Calculated properties

Compound; Case; Functional; Remark; Result
migration of the F atom deeper into Ir at its (111) surface; the most weakly bound atom of an adsorbed layer of 10.3 F atoms/nm² (6 per cell), with the others left on the surface, from its most stable site on the surface to that 2.15 to 4.3 Å deep; BEEF-vdW + harmonic transition-state theory on rescaled rev-vdW-DF2 geometries and vibrations; "not checked against measurements; rough, as the saddle is mainly a motion of other atoms; the saddle leads to a state with a displaced host atom"; "log10 of the rate constant in s⁻¹ (200 °C) -52.0; log10 of the rate constant in s⁻¹ (300 °C) -40.7; log10 of the rate constant in s⁻¹ (400 °C) -32.7"
out-diffusion of F at the tetragonal MoSi2(112) surface with Si termination; F coverage 9.7 atoms/nm² (8 per cell), most weakly bound atom moving from its most stable subsurface site (depth ≤ 2.15 Å) to its most stable surface site, the rest staying adsorbed; r2SCAN+rVV10 + harmonic transition-state theory on rescaled rev-vdW-DF2 geometries and vibrations; "not checked against measurements; a whole plane shifted sideways, so it may depend on the slab's size; a lower route may have been missed; rough, as the saddle is mainly a motion of other atoms"; "log10 of the rate constant in s⁻¹ (200 °C) 4.0; log10 of the rate constant in s⁻¹ (300 °C) 5.6; log10 of the rate constant in s⁻¹ (400 °C) 6.7"
CaMgSi2O6 with an amorphous structure; reaction Si-O + NH3 → Si-NH2 + H-O of one molecule with one Si-O bond, one representative site: d(Si–O) = 1.68 Å, attacked Si neighbors 4 O, leaving O neighbors 2 Si + 1 Ca, ∠Si–O–X = 89°, 124° from this bond; transition-state theory on r2SCAN+rVV10; "not checked against measurements; a learned potential made the glass; other bonds change too; may be several orders of magnitude too high; the search is unsure in glasses with a metal; the highest of 2 saddles; includes the molecule's move from another atom, where it may react more easily; rough, as the saddle's unstable mode wasn't resolved; no tunnelling or back reaction"; log10 of the rate constant in s⁻¹ (once the molecule is beside the bond, 25 °C) 3.5
migration of the O atom deeper into Pt at its (111) surface; O overlayer of areal density 10.6 nm⁻² (5 atoms per cell), most weakly held atom penetrating from its optimal site on the surface to its optimal site no more than 2.15 Å beneath it, remainder left adsorbed; r2SCAN+rVV10 + harmonic transition-state theory on rescaled rev-vdW-DF2 geometries and vibrations; "not checked against measurements; the layer reconstructs the surface, and other reconstructions may be lower"; "log10 of the rate constant in s⁻¹ (200 °C) -6.7; log10 of the rate constant in s⁻¹ (300 °C) -3.3; log10 of the rate constant in s⁻¹ (400 °C) -0.8"
inward diffusion of O at the Ru(10-10) surface; the most weakly bound atom of an adsorbed layer of 10.1 O atoms/nm² (7 per cell), with the others left on the surface, from its most stable site on the surface to that up to 2.15 Å deep; r2SCAN+rVV10 + harmonic transition-state theory on rescaled rev-vdW-DF2 geometries and vibrations; "not checked against measurements; a lower route may have been missed; the saddle leads to a state with another adatom moved"; "log10 of the rate constant in s⁻¹ (200 °C) -16.5; log10 of the rate constant in s⁻¹ (300 °C) -11.4; log10 of the rate constant in s⁻¹ (400 °C) -7.8"
migration of the N atom deeper into Mo at its (100) surface; 1.3 × 10¹⁴ N atoms/cm², migration from the most favorable site no deeper than 2.15 Å to the most favorable one 2.15–4.3 Å deep; rev-vdW-DF2 + harmonic transition-state theory; "this method missed its lab check; run without spin, though it may be magnetic"; "log10 of the rate constant in s⁻¹ (200 °C) -3.5; log10 of the rate constant in s⁻¹ (300 °C) -0.6; log10 of the rate constant in s⁻¹ (400 °C) 1.4"